DFT results

compound, space group, system, method, remark, result
TiC, Fm-3m, "interstitial S, another low site, S takes a site of C and pushes that atom out, S next to 6 Ti and 3 C, host C displaced off the lattice sites, 0.03 Å from the nearest ideal C site", r2SCAN, -, Bader charge of S -1.23 e; Bader volume of S 16.1 Å³
"germanium (100) surface (2×1) whose dimers each carry one hydrogen atom and one SH group, with all the groups on the same side of the row", -, "surface S atom (bonded to Ge, and to W of the adsorbate; 0.1 Å above the adsorbate-free surface's top heavy atom) beside the adsorbed product of the step S-H* + WF6 → S-WF5* + HF, coverage 0.78 per nm²", r2SCAN on r2SCAN+rVV10 geometries, "the product may have lower forms; less sure, as electrons probably drifted into a level that the hole pulls down", "Bader charge of S (with the core hole, counting its charge) -0.45 e"
pristine Ta(110), -, "S atom (bonded to 4 Ta of the surface) of reacted H2S (split into S (on Ta) and 2 × H (on Ta)), coverage 0.81 per nm²", r2SCAN on r2SCAN+rVV10 geometries, other products may be lower, "Bader charge of S (ground state) -1.07 e; Bader charge of S (with the core hole, counting its charge) -0.76 e; adsorbate's gain of Bader electrons with the core hole (which overstates the charge transfer) 0.69"
cubic zinc sulphide, -, "complex of a chlorine atom occupying a sulfur lattice site and a zinc-site vacancy, charge -1, atom: S with 3 Zn at 2.26 to 2.27 Å, 2.2 Å from the defect", r2SCAN, -, Bader charge of S (ground state) -0.89 e; change in the Bader charge of S (from the perfect crystal) 0.05 e
single S atom inserted into amorphous MoN, -, "in one cell, at the highest saddle of the easiest endless path, with nearby atoms N 1.91, Mo 2.31, Mo 2.33, Mo 2.33, Mo 2.61, Mo 2.90 Å away", r2SCAN, a learned potential made the glass, Bader charge of S -0.46 e; rough partial volume of S 16.7 Å³; largest displacement of a host atom (one of N) 0.74 Å
molybdenite (molybdenum disulphide), P63/mmc, "complex of a chlorine atom occupying a sulfur lattice site and a tantalum atom occupying a molybdenum lattice site, 2H polytype, at the measured lattice, charge 0", r2SCAN, -, Bader charge of S (mean over 2 atoms 4.1 Å from the defect's centre) -0.63 e; Bader charge of Mo (mean over 2 atoms 4.1 Å from the defect's centre) 1.22 e
silver, Fm-3m, S_Ag at the (111) CTB, r2SCAN (VASP), -, Bader charge of S (on the site nearest the fault plane) -0.7 e; shortest S-Ag distance (on the site nearest the fault plane) 2.917 Å; displacement of S off its site (on the site nearest the fault plane) 0.00 Å; Bader charge of S (far from the fault) -0.7 e; shortest S-Ag distance (far from the fault) 2.918 Å; displacement of S off its site (far from the fault) 0.00 Å
dimolybdenum carbide, Pbcn, "interstitial sulfur (S_{i}) diffusion, at rest S takes a site of C and pushes that atom out, at the highest saddle for diffusion in three dimensions, S next to 6 Mo and 1 C, host C displaced off the lattice sites", r2SCAN, -, Bader charge of S -1.10 e; Bader volume of S 13.6 Å³
"bare, unpassivated (100) TiN", -, "S atom (in SH; bonded to H, and to 2 Ti of the surface) of the adsorbed product of the step H2S → SH* + H* (H2S dissociates at a bond to H), coverage 0.86 per nm²", r2SCAN on r2SCAN+rVV10 geometries, the product may have lower forms, "Bader charge of S (ground state) -0.51 e; Bader charge of S (with the core hole, counting its charge) -0.40 e; adsorbate's gain of Bader electrons with the core hole (which overstates the charge transfer) 0.47"